First-principles data

The N-Y pair (N<sub>O</sub>–Y<sub>Zr</sub>) in baddeleyite (ZrO<sub>2</sub>) (charge +1, spin 1/2, on the O site with 3 Zr at a mean 2.09 Å, about C1 symmetry, nucleus: Zr with 7 O at 2.07 to 2.32 Å, 3.19 Å from the atom with the most spin) was studied in DD-PBE0 on HSE06 geometries, where its ⁹¹Zr nuclear quadrupole coupling constant (NQCC) equals -47.3 MHz and its spin density integrated over the atom's Voronoi cell equals 0.007 electrons.